ZnSiP2 (Pca21), (111) surface / r2SCAN meta-GGA (remark: may be polar) / specific surface energy 1.12 J m-2
Sn2PBr (R-3m, no. 166), (01-12) surface / r²SCAN+rVV10 / specific surface energy 0.32 J m-2
MgPdUO6 (P312, no. 149), (0001) surface / r2SCAN meta-GGA / specific surface energy 0.64 J m-2
Ga6AlAs4Te4 (F-43m, no. 216), (111) surface / r²SCAN+rVV10 / specific surface energy 0.55 J m-2
Y3Sc7O14 (P1, no. 1), (010) surface / r2SCAN meta-GGA / specific surface energy 1.22 J m-2
ScNi3 (Cmcm, no. 63), (221) surface / r2SCAN meta-GGA / specific surface energy 2.16 J m-2
Nb2Ga2GeSi (Cmcm, no. 63), (010) surface / r2SCAN meta-GGA / specific surface energy 0.47 J m-2
Bi2MgS4 (C2/m), (101) surface / r2SCAN meta-GGA / specific surface energy 0.42 J m-2
Bi12PdTa2WO28 (P1, no. 1), (121) surface / r2SCAN meta-GGA (remark: perhaps lowered by a distortion) / specific surface energy 0.67 J m-2
Ga2Ir3Se4 (P21/c, no. 14), (103) surface / r2SCAN meta-GGA / specific surface energy 1.05 J m-2
iron palladium (P4/nmm, no. 129), (100) surface / r2SCAN meta-GGA / specific surface energy 1.94 J m-2
AcSe2 (P21/c, no. 14), (11-2) surface / r²SCAN+rVV10 / specific surface energy 0.76 J m-2